An O atom (bonded to 2 In and 1 Ga; 2.82 Å from the defect) at an O vacancy (charge 0; the missing O was bonded to 2 Ga and 2 Zn; nearest metals Ga at 1.5 Å, Ga at 1.6 Å, Zn at 2.5 Å, Zn at 3.3 Å and Zn at 3.6 Å) in InGaZnO<sub>4</sub> (amorphous, low density, 5.24 g/cm³) was studied in r2SCAN meta-GGA (remark: not checked against measurements; a learned potential made the glass; with the core hole its sign may differ), where its initial-state O 1s binding-energy shift (relative to its element's mean in the defect-free film) equals -0.30 eV and its initial-state O 1s binding-energy shift (relative to the same atom without the defect) equals -0.26 eV.